DFT results

double perovskite WCdBa₂O₆, at 6 GPa
functional: PBEsol
theoretical smallest direct gap: 3.277 eV